Calculated properties

Q: What does PET-OMat-S (machine-learned potential) give for La₅As₄Sb (space group Immm)?
A: The shear modulus (Hill average) is 33.87 GPa, the Young's modulus (Hill average) is 85.77 GPa, the Poisson's ratio (Hill average) is 0.266, the longitudinal speed of sound in a polycrystal is 4.203 km/s, the transverse speed of sound in a polycrystal is 2.372 km/s and the elastic Debye temperature is 250.6 K.

Task: estimate the PET-OMat-S (machine-learned potential) result for Cr₂Au₅Si (space group Pbam) (remark: not the ground state).
Answer: shear modulus (Hill average) 28.24 GPa, Young's modulus (Hill average) 78.30 GPa, Poisson's ratio (Hill average) 0.386, longitudinal speed of sound in a polycrystal 3.338 km/s, transverse speed of sound in a polycrystal 1.437 km/s and elastic Debye temperature 188.2 K

Task: estimate the DFT-PBEsol result for AuAlTe₂ (space group I4̄2d).
Answer: shear modulus (Hill average) 19.89 GPa, Young's modulus (Hill average) 53.45 GPa, elastic constant C11 74.31 GPa, elastic constant C12 48.36 GPa and elastic constant C13 48.94 GPa

Task: estimate the PET-OMat-S (machine-learned potential) result for Sn₅S₂SeTe₂ (space group C2/m).
Answer: shear modulus (Hill average) 20.50 GPa, Young's modulus (Hill average) 53.43 GPa, Poisson's ratio (Hill average) 0.303, longitudinal speed of sound in a polycrystal 3.544 km/s, transverse speed of sound in a polycrystal 1.883 km/s and elastic Debye temperature 205.1 K

Q: What does SevenNet-l3i5 (machine-learned potential) give for Ta2MnPt9 (space group P4/mmm) (on the lattice of Zr2MnPt9)?
A: The shear modulus (Hill average) is 49.59 GPa, the Young's modulus (Hill average) is 137.4 GPa, the elastic constant C11 is 270.0 GPa, the elastic constant C12 is 171.5 GPa, the elastic constant C13 is 163.4 GPa and the elastic constant C33 is 257.3 GPa.

Q: What does DFT-PBEsol give for RbHgTlCl₆ (space group P312)?
A: The shear modulus (Hill average) is 4.27 GPa, the Young's modulus (Hill average) is 11.68 GPa, the elastic constant C11 is 29.60 GPa, the elastic constant C12 is 19.16 GPa and the elastic constant C13 is 10.61 GPa.

Task: estimate the PET-OMat-S (machine-learned potential) result for Zr₂FeSi₂ (space group C2/m).
Answer: shear modulus (Hill average) 96.87 GPa, Young's modulus (Hill average) 240.7 GPa, Poisson's ratio (Hill average) 0.242, longitudinal speed of sound in a polycrystal 6.853 km/s, transverse speed of sound in a polycrystal 3.996 km/s and elastic Debye temperature 522.4 K

Q: What does PET-OMat-S (machine-learned potential) give for Sn₄Ge₇C₅ (space group Pm)?
A: The shear modulus (Hill average) is 19.35 GPa, the Young's modulus (Hill average) is 51.19 GPa, the Poisson's ratio (Hill average) is 0.323, the longitudinal speed of sound in a polycrystal is 3.613 km/s, the transverse speed of sound in a polycrystal is 1.847 km/s and the elastic Debye temperature is 230.5 K.

Q: What does MACE-MPA-0 (machine-learned potential) give for SiZr₂N (space group Immm)?
A: The shear modulus (Hill average) is 60.26 GPa, the Young's modulus (Hill average) is 162.3 GPa, the Poisson's ratio (Hill average) is 0.347, the longitudinal speed of sound in a polycrystal is 6.574 km/s, the transverse speed of sound in a polycrystal is 3.181 km/s and the elastic Debye temperature is 425.5 K.

Task: estimate the PET-OMat-S (machine-learned potential) result for Fe7Si (space group I4/mmm).
Answer: shear modulus (Hill average) 82.91 GPa, Young's modulus (Hill average) 211.3 GPa, elastic constant C11 289.1 GPa, elastic constant C12 47.61 GPa, elastic constant C13 126.7 GPa and elastic constant C33 223.6 GPa

Q: What does SevenNet-l3i5 (machine-learned potential) give for MgCeNi₂P₂ (space group P3̄m1)?
A: The shear modulus (Hill average) is 46.48 GPa, the Young's modulus (Hill average) is 124.8 GPa, the elastic constant C11 is 237.9 GPa, the elastic constant C12 is 114.3 GPa, the elastic constant C13 is 107.3 GPa and the elastic constant C33 is 130.0 GPa.

Task: estimate the SevenNet-0 (machine-learned potential) result for Rb2NaP (space group P63/mmc).
Answer: shear modulus (Hill average) 6.44 GPa, Young's modulus (Hill average) 16.82 GPa, elastic constant C11 24.01 GPa, elastic constant C12 12.99 GPa, elastic constant C13 10.84 GPa and elastic constant C33 16.24 GPa

Q: What does PET-OMat-S (machine-learned potential) give for Cu3IrCd8 (space group Pm-3m) (on the lattice of Cu3IrIn8)?
A: The shear modulus (Hill average) is 15.56 GPa, the Young's modulus (Hill average) is 42.83 GPa, the elastic constant C11 is 79.06 GPa, the elastic constant C12 is 46.97 GPa, the elastic constant C44 is 15.25 GPa and the Poisson's ratio (Hill average) is 0.376.

Q: What does SevenNet-0 (machine-learned potential) give for lead orthogermanate (Pb₂GeO₄) (space group P2₁/c)?
A: The shear modulus (Hill average) is 11.64 GPa, the Young's modulus (Hill average) is 31.06 GPa, the Poisson's ratio (Hill average) is 0.334, the longitudinal speed of sound in a polycrystal is 2.461 km/s, the transverse speed of sound in a polycrystal is 1.228 km/s and the elastic Debye temperature is 159.7 K.

Q: What does DFT-PBEsol give for NiSeTe (space group P2₁3)?
A: The shear modulus (Hill average) is 45.13 GPa, the Young's modulus (Hill average) is 117.8 GPa, the elastic constant C11 is 166.5 GPa, the elastic constant C12 is 68.35 GPa, the elastic constant C44 is 42.67 GPa and the Poisson's ratio (Hill average) is 0.306.

Q: What does MACE-MPA-0 (machine-learned potential) give for MgCdTe₂ (space group P4̄m2)?
A: The shear modulus (Hill average) is 11.96 GPa, the Young's modulus (Hill average) is 32.01 GPa, the elastic constant C11 is 52.69 GPa, the elastic constant C12 is 17.87 GPa, the elastic constant C13 is 28.28 GPa and the elastic constant C33 is 42.84 GPa.

Q: What does PET-OMat-S (machine-learned potential) give for Be3CdS4 (space group P-43m) (on the lattice of Be3ZnS4)?
A: The shear modulus (Hill average) is 35.28 GPa, the Young's modulus (Hill average) is 95.50 GPa, the elastic constant C11 is 147.4 GPa, the elastic constant C12 is 89.31 GPa, the elastic constant C44 is 40.17 GPa and the Poisson's ratio (Hill average) is 0.353.

Q: What does hybrid DFT (HSE06) give for Rb₂NiCl₅ (space group I4mm)?
A: The shear modulus (Hill average) is 5.70 GPa, the Young's modulus (Hill average) is 14.64 GPa, the elastic constant C11 is 18.16 GPa, the elastic constant C12 is 7.13 GPa, the elastic constant C13 is 8.68 GPa and the elastic constant C33 is 16.99 GPa.

Q: What does PET-OMat-S (machine-learned potential) give for Cr₃Fe (space group Pm3̄n)?
A: The shear modulus (Hill average) is 108.6 GPa, the Young's modulus (Hill average) is 280.6 GPa, the elastic constant C11 is 422.1 GPa, the elastic constant C12 is 125.2 GPa, the elastic constant C44 is 87.97 GPa and the Poisson's ratio (Hill average) is 0.291.

Task: estimate the PET-OMAD-S (machine-learned potential) result for Mg₂Sn₄Se₅Te (space group P3m1).
Answer: shear modulus (Hill average) 26.12 GPa, Young's modulus (Hill average) 66.96 GPa, elastic constant C11 79.88 GPa, elastic constant C12 29.51 GPa, elastic constant C13 40.95 GPa and elastic constant C33 78.64 GPa

Task: estimate the DFT (r2SCAN) result for ScRh (space group P4/mmm).
Answer: shear modulus (Hill average) 61.46 GPa, Young's modulus (Hill average) 162.2 GPa, elastic constant C11 242.5 GPa, elastic constant C12 101.8 GPa, elastic constant C13 106.4 GPa and elastic constant C33 236.4 GPa

Task: estimate the PET-OMat-S (machine-learned potential) result for LiAl₂ (space group Fm3̄m).
Answer: shear modulus (Hill average) 2.07 GPa, Young's modulus (Hill average) 6.13 GPa, elastic constant C11 52.44 GPa, elastic constant C12 45.69 GPa, elastic constant C44 1.48 GPa and Poisson's ratio (Hill average) 0.479

Q: What does r2SCAN+D3(BJ) give for C32H26P2O4 (space group P-1)?
A: The shear modulus (Hill average) is 5.74 GPa, the Young's modulus (Hill average) is 15.00 GPa and the Poisson's ratio (Hill average) is 0.307.

Task: estimate the PET-OMAD-S (machine-learned potential) result for HgZnSe2 (space group Cm) (Cm order with 54% unlike pairs).
Answer: shear modulus (Hill average) 19.28 GPa, Young's modulus (Hill average) 51.79 GPa, highest zone-centre vibration of the computed cell 216.1 cm⁻¹, energy relative to the Cm order with 58% unlike pairs 9.172 meV/atom, Poisson's ratio (Hill average) 0.343 and longitudinal speed of sound in a polycrystal 3.414 km/s